## underdense amorphous InGaZnO4 of density 4.75 g/cm³, In atom (neighbours O at 2.00, 2.06, 2.12 and 2.13 Å; nearest metal In at 3.20 Å; 2.42 Å from the defect) at an O vacancy holding one H (charge 0; as H on metal; the missing O was bonded to 3 In; nearest metals In at 2.2 Å, In at 2.3 Å, In at 2.4 Å, Zn at 3.2 Å and In at 3.7 Å)
HSE06 on r2SCAN geometries results
remark: a learned potential made the glass; it may ionize in a larger cell; this form is never the stable one in HSE06
s-projected atomic spin population (PAW sphere): -0.003 electrons
p spin population ρp inside the atom's PAW sphere: -0.005 electrons
local d spin magnetization in the PAW sphere: 0.003 electrons